Simulation summary

Compound	Symmetry	Method	ΔE(VB1–VB2) [eV]
KCeCuTe₃	#63	r2SCAN+rVV10	0.03
Ca₃Te₂Se	#164	r2SCAN+rVV10	0.00
LiSr₂CuN₂	#136	r2SCAN	0.22
CrSn3(PO4)6	R3	r2SCAN	0.00
Tl₃Tb₂YS₆	#12	r2SCAN+rVV10	1.05
Na₂Ga₂O₂SeS	#6	r2SCAN	0.16
Cs₂RbGe₂Br₇	#12	r2SCAN+rVV10	0.38
Cs₂HgGeTe₄	#121	r2SCAN+rVV10	0.00